When Nb2RhPd [P4/mmm] is calculated with r²SCAN, the color coordinate L* is 85, the a* is -1, the CIELAB b* (+ yellow, − blue) is 10 and the chroma C* is 10.
We ran r²SCAN on Mg3Ni2AuIn3 [No. 189] and found that its color coordinate L* is 81, its a* is 2, its CIELAB b* (+ yellow, − blue) is -6 and its chroma C* is 7.
We ran r²SCAN on ScZrRuCu [No. 99] and found that its color coordinate L* is 76, its a* is -2, its CIELAB b* (+ yellow, − blue) is 4 and its chroma C* is 4.
When HfTi4Rh5 [No. 123] is calculated with r²SCAN, the color coordinate L* is 72, the a* is 5, the CIELAB b* (+ yellow, − blue) is -2 and the chroma C* is 5.
We ran r²SCAN on La3Cu2Zn [No. 65] and found that its color coordinate L* is 80, its a* is -3, its CIELAB b* (+ yellow, − blue) is 2 and its chroma C* is 4.
We ran r²SCAN on ScRu3Ga4 [No. 51] and found that its color coordinate L* is 78, its a* is -2, its CIELAB b* (+ yellow, − blue) is 6 and its chroma C* is 6.
We ran r²SCAN+rVV10 on AlSbSe4 [No. 12] and found that its color coordinate L* is 60, its a* is -2, its CIELAB b* (+ yellow, − blue) is -2 and its chroma C* is 3.
We ran r²SCAN on SrAg2Ga2 [I4/mmm] and found that its color coordinate L* is 91, its a* is -2, its CIELAB b* (+ yellow, − blue) is 5 and its chroma C* is 6.
We ran r²SCAN on EuCo2Ga3 [No. 63] and found that its color coordinate L* is 77, its a* is -1, its CIELAB b* (+ yellow, − blue) is 5 and its chroma C* is 5.
We ran r²SCAN on Sr3Pt7Ag2 [No. 166] and found that its color coordinate L* is 82, its a* is 1, its CIELAB b* (+ yellow, − blue) is 6 and its chroma C* is 6.
When BaNiN [No. 123] is calculated with r²SCAN, the color coordinate L* is 69, the a* is -2, the CIELAB b* (+ yellow, − blue) is 6 and the chroma C* is 7.
When Nb4C3S [No. 194] is calculated with r²SCAN, the color coordinate L* is 84, the a* is -5, the CIELAB b* (+ yellow, − blue) is 10 and the chroma C* is 11.
We ran r²SCAN on Ni2NbGa [No. 194] and found that its color coordinate L* is 81, its a* is -1, its CIELAB b* (+ yellow, − blue) is 3 and its chroma C* is 4.
When EuAuP [No. 194] is calculated with r²SCAN, the color coordinate L* is 71, the a* is -3, the CIELAB b* (+ yellow, − blue) is -1 and the chroma C* is 3.
When Sc5Pt4Ge6 [No. 71] is calculated with r²SCAN, the color coordinate L* is 75, the a* is 1, the CIELAB b* (+ yellow, − blue) is 0.00 and the chroma C* is 1.
When Ag2Sb3Te3Se2 [No. 139] is calculated with r²SCAN+rVV10, the color coordinate L* is 86, the a* is 0.00, the CIELAB b* (+ yellow, − blue) is 0.00 and the chroma C* is 0.00.